First-principles data

LaSc2In3 intermetallic (space group P4/mmm, #123) by DFT (PBEsol) → volume 24.1 Å3/atom
CaMnF6 (calcium manganese fluoride) (space group R-3, #148), +1.5% biaxial strain in the (0001) plane, other dimensions held by r²SCAN+rVV10 (remark: doubtful: it relaxed to a cell whose proportions differ from the given one's by over 8%) → maximum local spin moment 2.569 μ_B, energy relative to the unstrained structure 0.811 meV/atom, mean biaxial stress (tension positive) 0.630 GPa
Pb5Si3 (lead silicide) (space group Cm, #8), on the lattice of Sn5Si3 by DFT (r2SCAN) (remark: without LO-TO splitting) → highest Γ-point phonon frequency 346 cm⁻¹
NaScAs2O7 (space group C2) by DFT (PBEsol) → theoretical minimum direct band gap 3.786 eV
KAuS2 (potassium gold sulfide) (space group P4/mbm, #127) by DFT (PBEsol) → θ_D^el 183.3 K
Zr3CuZn2 intermetallic (space group P4/mmm, #123), on the lattice of Ti3CuZn2 by hybrid DFT (HSE06) → mean density of states in a window of roughly ±0.2 eV centred on E_F 0.582 states/eV per atom
CuZnAs (copper zinc arsenide) (space group P63mc, #186) by DFT (r2SCAN) → ΔE_f -0.11 eV/atom
Pb4Se3Te (space group R-3m) by DFT (PBEsol) → frequency of the lowest Γ-point optical mode (negative values denote imaginary frequencies) 37.62 cm⁻¹
AgCuTlInS4 (space group I-4, #82) by DFT (r2SCAN) → volumetric mass density 5.498 g/cm³, average distance from each atom to its closest neighbor 2.386 Å, unit-cell parameter a 5.758 Å, cell parameter along the c axis 11.27 Å, average nearest-neighbor distance at the 4-coordinate S site 2.481 Å
Rb2NaKH4 (rubidium sodium potassium hydride) (space group Cmmm, #65) by hybrid DFT (HSE06) → theoretical band-gap energy 3.58 eV
Ta8NiSi3 (tantalum nickel silicide) (space group P422, #89) by MACE-MPA-0 (machine-learned potential) → K_0 237 GPa
RbAsTe2 (space group R3m) by DFT (PBEsol) → reciprocal of the direction-averaged inverse hole effective mass 0.771 m_e, Voigt–Reuss–Hill shear modulus 17.62 GPa, Young's modulus (Voigt–Reuss–Hill average) 44.67 GPa, elastic stiffness constant C11 54.42 GPa, elastic stiffness constant C12 19.93 GPa
B2Al2PAs3 (space group Cm, #8) by DFT (PBEsol) → volume 17.5 Å3/atom
Hf3Se2 (space group I4/mmm) by r²SCAN+D3(BJ) → ΔE_f -1.09 eV/atom
TaPtRhZn intermetallic (space group I-4m2, #119) by DFT (r2SCAN) → ΔE_f -0.67 eV/atom
Cs2SnGeF2Br4 (space group Pm, #6) by DFT (LDA) (remark: doubtful: the cell and its end members may not have kept one structure) → mixing energy relative to CsSnFBr2 and CsGeFBr2 in the P21/m structure 1.419 meV/atom